Calculated properties

Q: What does HSE06 ΔSCF on r2SCAN+rVV10 geometries give for a surface Hf atom (bonded to 6 O, and to Cl of the adsorbate; 1.3 Å below the adsorbate-free surface's top heavy atom; one of 3 alike) beside the adsorbed product of the step SiCl4 → SiCl3* + Cl* on bare (-111) surface of monoclinic HfO2 (adsorbed at a surface density of 0.76 × 10¹⁴ per cm²) (remark: its lab check passed, but had no case like this; the product may have lower forms; less sure for a transition metal in a compound)?
A: The ΔEB(Hf 4f7/2) relative to the substrate line is 0.09 eV.